Formula  Symmetry  Theory  Density of states within about 0.4 eV of the Fermi energy [states/eV per atom]
La5Pd2Al  Fmmm  DFT-PBEsol  1.181